Calculated properties

r²SCAN predicts that B2 W0.5Mo0.5 (-3% [111] uniaxial strain) has a cell volume per atom of 16 Å³ per atom. GGA-PBE gives Zr3GeO8 [Amm2] (cell parameters taken from Zr3HfO8) (remark: doubtful) a directional harmonic mean hole mass ⟨1/mh*⟩⁻¹ of 2.586 m_0.